Calculations on the reaction Hf(HCOO)2* + F* + HCOOH(g) → Hf(HCOO)3* + HF(g) at a top Hf atom (originally bonded to 6 F; already out on the surface, 6.3 Å from its lattice site) on fluorinated monoclinic HfO2(-111), with 18.3 F per nm² (in a rebuilt form of the surface, 1.31 nm² cell) with r²SCAN+rVV10 (remark: not checked against measurements; includes a rearrangement of the surface; the surface has many rebuilt forms, and lower ones may exist; the surface is metastable, as it has a lower form) yield a reaction energy of the ligand's uptake of 0.02 eV.

With r²SCAN+rVV10, we obtain for the reaction Al(N2H4)* + N2H4(g) → Al(N2H4)2* at the added Al atom (originally bonded to 5 F) on α-AlF₃ (011̄2) surface with one additional AlF₃ unit on it (1.92 nm² surface cell) (remark: not checked against measurements; a state may be metastable) a reaction energy of the ligand's uptake of -1.91 eV.

With rev-vdW-DF2//r²SCAN+rVV10, we obtain for the reaction Zr(Me2amd)2* + F* + H(Me2amd)(g) → Zr(Me2amd)3* + HF(g) (Me2amd = N,N'-dimethylacetamidinate) at a top Zr atom (originally bonded to 6 F) on β-ZrF4(-111) (1.80 nm² cell) (remark: not checked against measurements) a reaction energy of the ligand's uptake of 0.08 eV.